Simulation summary

[a collision-limit estimate on r2SCAN-D4//PBE0-D3(BJ)] gas-phase reaction Ba(dmap)2 → Ba(dmap) + dmap, dmap: 1-dimethylamino-2-propoxo (remark: not checked against measurements): log10 of an upper bound on the high-pressure rate constant in s⁻¹ (200 °C) = -22.2, log10 of an upper bound on the high-pressure rate constant in s⁻¹ (300 °C) = -14.5, log10 of an upper bound on the high-pressure rate constant in s⁻¹ (400 °C) = -9.2
[r2SCAN ΔSCF on r2SCAN+rVV10 geometries] adsorbate-free Ru(0001), C atom (in C2H6N; bonded to 3 H and N; one of 2 alike) of the adsorbed product of the step SiMe3* → SiMe2* + Me* (earlier: SiMe3(NMe2) dissociates at its bond to NMe2), adsorbate coverage of 0.99 per nm² (remark: not checked against measurements; the product may have lower forms): core-level C 1s binding-energy shift (relative to C bonded to 3 H and N in gaseous SiMe3(NMe2), after adding the adsorbate-free surface's work function) = -0.86 eV, initial-state part of the C 1s shift (relative to C bonded to 3 H and N in gaseous SiMe3(NMe2), after adding the adsorbate-free surface's work function) = 1.83 eV, final-state (screening) part of the C 1s shift (relative to C bonded to 3 H and N in gaseous SiMe3(NMe2), after adding the adsorbate-free surface's work function) = -2.69 eV
[PBEsol (partly with r2SCAN force constants) + T-matrix and Boltzmann transport] beta-Si3N4, point defect Au(Si), orientationally averaged, 1×10²⁰ cm⁻³ defects in the -3 charge state, Au displaced from the lattice site on relaxation, without phonon–carrier scattering (remark: the same calculation in r2SCAN missed its lab check on dopants that give free carriers; this method makes the pure crystal's conductivity far too high): lattice thermal conductivity at 300 K (with only the defect's mass change) = 57.0 W/(m K)
[r2SCAN on r2SCAN+rVV10 geometries] SiO2(101) (α-cristobalite, single SiOH: 4.9 nm⁻²), N atom (in C6H19GaHfN3O2; bonded to 2 C and Hf; one of 3 alike) of the adsorbed product of the step Ga-O-H* + Hf(NMe2)4 → Ga-O-Hf(NMe2)3* + HNMe2 (earlier: GaMe3 binds at O-H and loses Me as CH4, then H2O replaces the grafted group's Me with OH, releasing CH4 (twice)), adsorbate coverage of 0.61 per nm² (remark: the product may have lower forms): Bader charge of N (ground state) = -1.31 e, Bader charge of N (with the core hole, counting its charge) = -1.20 e, adsorbate's gain of Bader electrons with the core hole (which overstates the charge transfer) = 0.07, range of the initial-state N 1s shifts over the like atoms (highest less lowest) = 0.21 eV
[DFT (r2SCAN)] amorphous InGaZnO4 of low density (5.53 g/cm³), O atom (bonded to 3 In and 1 Ga; to 2 In and 2 Ga without the defect; 3.56 Å from the defect) at interstitial H (charge -1; as a hydroxyl; nearest metals In at 2.5 Å, In at 2.7 Å, Ga at 2.9 Å, In at 3.0 Å and Ga at 3.0 Å) (remark: not checked against measurements; a learned potential made the glass; it may ionize in a larger cell; metals trap two of the electrons, and in HSE06 such forms are almost never as stable as charge +1; without the cell's charged background, about 0.2 eV higher per unit of positive charge; with the core hole its sign may differ): initial-state O 1s binding-energy shift (relative to its element's mean in the defect-free film) = 0.05 eV, initial-state O 1s binding-energy shift (relative to the same atom without the defect) = -0.43 eV
[r2SCAN+rVV10] GaMe3 adsorbed on hydroxylated α-Al2O3(0001), with 15.3 bridging OH per nm², non-dissociative adsorption, θ = 0.73 nm⁻²: shortest bond from adsorbate Ga to surface O = 2.12 Å, largest change in Ga-C bond length on adsorption = 0.036 Å
[r2SCAN+rVV10] SiH2I2 on O-precovered Ir(111) (quarter monolayer, fcc hollows, 2×2 periodicity), non-dissociative adsorption, θ = 0.98 nm⁻² (remark: at best metastable, as a reacted form is lower in r2SCAN+rVV10): deformation energy of the surface = 0.32 eV, deformation energy of the adsorbate = 1.41 eV, interaction energy of the deformed adsorbate and surface = -3.12 eV, nonlocal dispersion term of the adsorption energy = -0.55 eV, zero-point energy change on adsorption = 0.02 eV, highest harmonic wavenumber of the adsorbate = 2239 cm-1
[binary-encounter-Bethe (BEB) theory on Hartree-Fock orbitals with an ωB97M-V threshold] gaseous WO2(NMe2)2, name: bis(dimethylamido)dioxotungsten (remark: not checked against measurements; Hartree-Fock's electronic state may differ from DFT's): total electron-impact ionization cross section at 70 eV = 20.7 Å², total electron-impact ionization cross section at 100 eV = 20.7 Å², total electron-impact ionization cross section at 200 eV = 17.1 Å², total electron-impact ionization cross section at 500 eV = 10.3 Å², total electron-impact ionization cross section at 1000 eV = 6.34 Å²
[r2SCAN+rVV10] wurtzite AlN with 16.7% Lu on the cation sublattice, (0001) film, -1% biaxial strain, one Al40Lu8N48 SQS: mean Born effective charge of Al (perpendicular to c) = 2.58 e, mean Born effective charge of Al (along c) = 2.70 e, mean Born effective charge of Lu (perpendicular to c) = 2.86 e, mean Born effective charge of Lu (along c) = 3.11 e, mean Born effective charge of N (perpendicular to c) = -2.63 e, mean Born effective charge of N (along c) = -2.77 e
[transition-state theory on rev-vdW-DF2//r2SCAN+rVV10] bare TiN(100), reaction MoO2Cl2 → MoO2Cl* + Cl* at a full inhibitor layer of benzenethiol (bound by PhSH → C6H5S* + ½ H2; 2.8 per nm²), 1.78 nm² cell, gas at 10 Pa (remark: not checked against measurements; from a constrained structure, not a true saddle; the inhibitors move aside, over an unknown barrier; the product can fall back, so it assumes a further step that takes 1 s; with estimated vibrations): log10 of the net rate per site in s⁻¹, ignoring competing reactions (250 °C) = 4.2, log10 of the net rate per site in s⁻¹, ignoring competing reactions (400 °C) = 1.7, log10 of the net rate per site in s⁻¹, ignoring competing reactions (550 °C) = -1.1
[DFT (r2SCAN)] amorphous InZnO_x (In/Zn = 1/3), O atom (bonded to 3 Zn; to 4 Zn without the defect; 3.32 Å from the defect) at an O vacancy (charge 0; the missing O was bonded to 2 In and 2 Zn; nearest metals In at 1.7 Å, Zn at 2.3 Å, In at 2.5 Å, Zn at 2.6 Å and Zn at 3.1 Å) (remark: not checked against measurements; a learned potential made the glass; it may ionize in a larger cell; includes a lasting rearrangement of the glass; with the core hole its sign may differ): initial-state O 1s binding-energy shift (relative to its element's mean in the defect-free film) = -0.48 eV, initial-state O 1s binding-energy shift (relative to the same atom without the defect) = -0.18 eV
[r2SCAN+rVV10] single K atom on freestanding 1T-ZrS2 monolayer with two S vacancies at nearest sites on opposite faces, as adsorbed (remark: this method missed its lab check): distance from the sheet's mid-plane = 3.47 Å
[B2GP-PLYP-D3(BJ)//ωB97X-D3(BJ)] gas-phase dissociative electron attachment e⁻ + InMe(NHMe) → InMe + NHMe⁻ (remark: not checked against measurements): thermochemical threshold energy at 0 K = 0.94 eV
[r2SCAN+rVV10] pristine (001) facet of m-HfO2, O atom (bonded to H and C, and to 2 Hf of the surface; donating an H bond to O) of intact adsorbed MeOH, adsorbate coverage of 0.95 per nm² (remark: the surface is metastable, as it has a lower form; at best metastable, as a reacted form is lower): bond length O-H = 1.02 Å, bond length O-C = 1.45 Å, shortest bond length O-Hf (to the surface) = 2.31 Å, longest bond length O-Hf (to the surface) = 2.46 Å, hydrogen-bond length from H to its acceptor (donated to O) = 1.62 Å, height above the adsorbate-free surface's top heavy atom = 0.7 Å
[rev-vdW-DF2//r2SCAN+rVV10] Mo(110) with a (2×1) overlayer of 0.5 ML O in threefold hollow sites, reaction H2 → H* + H* (on the surface's metal atoms), simulation cell cross-section 1.12 nm² (remark: r2SCAN+rVV10 missed its lab check on barriers): activation barrier (from the adsorbed state) = 0.04 eV, transition-state energy (relative to the separated reactants) = 0.01 eV
[DFT-PBEsol] (001) face of silicon (2×1 structure, rest of the surface covered with H), band of the rock of CH3 bonded to Ge (2 modes per cell) at the reacting site after the step SiH3CH3(g) → SiH3* + CH3* (at the two atoms of one dimer (bare Ge and bare Ge)), supercell cross-section 2.4 nm² (remark: the product may have lower forms): harmonic wavenumber (intensity-weighted mean) = 758 cm-1